DFT results

| Compound | System | Method | Remark | Q_Bader of Hf (ground state) [e] | Final-state Bader charge of Hf, including the core-hole charge [e] | max–min spread in initial-state Hf 4f7/2 chemical shifts among like atoms [eV] |
|---|---|---|---|---|---|---|
| bare (001) surface of monoclinic HfO2 | surface Hf atom (bonded to 5 O, and to O of the adsorbate; 0.8 Å below the adsorbate-free surface's top heavy atom; one of 2 alike) beside intact adsorbed O3, coverage 0.95 per nm² | r2SCAN on r2SCAN+rVV10 geometries | the surface is metastable, as it has a lower form; at best metastable, as a reacted form is lower; a bond of the surface opens | 2.65 | 2.78 | 0.18 |